Relaxed structures from a DFT study of the aqueous cleavage of the Si-Si bond of Si(OH)3-SiH2PH2 (a cluster model of phosphorus-doped silicon) by OH⁻; 3 further explicit waters

They can include metastable forms and fragments. Learned potentials proposed many of the starting structures.

The reactants' complex (14 H, 7 O, 1 P and 2 Si atoms, charge -1, singlet), relaxed in B3LYP-D4 in a continuum of water:
24
pbc="F F F"
O 2.014 1.668 -0.19
Si 1.078 0.355 0.208
O -0.301 0.72 0.924
O 2.128 -0.527 1.147
Si 0.628 -0.887 -1.744
P -0.453 -2.818 -1.177
O -1.644 2.781 0.063
O 0.79 -2.697 2.225
O -1.499 -1.205 2.22
O 0.509 3.662 -1.349
H 1.535 2.402 -0.647
H -1.838 3.343 0.828
H 1.731 -1.332 1.56
H 1.858 -1.33 -2.465
H -0.178 -0.111 -2.733
H -0.958 -3.127 -2.47
H -1.643 -2.184 -0.73
H -1.149 1.978 0.436
H 0.709 -3.325 1.49
H -0.094 -2.245 2.26
H -2.147 -1.593 1.614
H -1.076 -0.444 1.701
H 0.339 3.494 -2.288
H -0.337 3.423 -0.886

The products' complex (14 H, 7 O, 1 P and 2 Si atoms, charge -1, singlet), relaxed in B3LYP-D4 in a continuum of water:
24
pbc="F F F"
O -1.852 0.253 -0.493
Si -1.013 -0.79 -1.467
O -2.085 -1.818 -2.22
O -0.441 0.165 -2.703
Si 0.921 1.966 1.336
P 1.401 2.363 -0.846
O 0.093 -1.642 -0.719
O -0.039 -2.193 1.808
O 2.657 -1.074 -0.949
O -2.196 -0.581 2.102
H -2.02 -0.038 0.436
H -2.854 -1.408 -2.642
H 0.134 0.896 -2.407
H 1.785 2.753 2.253
H -0.494 2.338 1.571
H 2.812 2.298 -0.704
H 1.318 3.778 -0.749
H -2.981 -1.137 2.218
H 0.034 -1.983 0.815
H 0.722 -1.752 2.214
H 2.741 -0.441 -1.677
H 1.671 -1.265 -0.891
H -1.428 -1.213 2.1
H 1.112 0.524 1.613

An intermediate (14 H, 7 O, 1 P and 2 Si atoms, charge -1, singlet), relaxed in B3LYP-D4 in a continuum of water:
24
pbc="F F F"
O -0.09 -0.732 2.96
Si -0.187 -0.467 1.287
O -0.103 -1.75 0.177
O 1.594 -0.39 1.204
Si -0.406 1.744 0.473
P -0.735 1.628 -1.787
O -3.263 -0.716 -1.128
O 1.459 -1.756 -2.12
O 3.057 0.256 -0.952
O -1.991 -0.676 1.283
H -0.954 -0.876 3.374
H -0.975 -2.092 -0.066
H 1.962 0.15 1.918
H -1.625 2.453 0.969
H 0.745 2.652 0.764
H 0.581 1.215 -2.12
H -0.523 3 -2.095
H -2.744 -0.076 -1.645
H 0.882 -1.789 -1.323
H 2.113 -1.067 -1.878
H 2.528 0.038 -0.134
H 3.962 -0.02 -0.747
H -2.464 -0.029 1.826
H -2.824 -0.701 -0.238

An intermediate (14 H, 7 O, 1 P and 2 Si atoms, charge -1, singlet), relaxed in B3LYP-D4 in a continuum of water:
24
pbc="F F F"
O 0.187 0.455 -2.994
Si -0.554 -0.254 -1.717
O -1.135 0.82 -0.618
O -1.837 -1.04 -2.352
Si 1.429 2.431 0.765
P 2.606 1.833 -1.153
O 0.53 -1.253 -1.002
O -0.625 -2.124 1.3
O -2.887 -2.464 -0.27
O -0.389 0.201 2.664
H 0.987 0.975 -2.76
H -0.469 1.227 -0.004
H -2.333 -1.58 -1.684
H 2.548 2.814 1.718
H 1.064 3.829 0.293
H 3.28 0.687 -0.654
H 3.756 2.667 -1.173
H -0.539 -1.313 1.871
H 0.234 -1.649 -0.145
H -0.279 -2.862 1.824
H -3.651 -2.032 0.142
H -2.157 -2.373 0.388
H 0.134 0.162 3.48
H 0.1 0.842 2.08
